Simulation summary

Li4BaMgTe4 (space group P2/m)
functional: HSEsol
net magnetic moment μ: 0.00 μ_B/atom

ZrMnB4 (space group Pbam, orthorhombic)
functional: r2SCAN
net magnetic moment μ: 0.00 μ_B/atom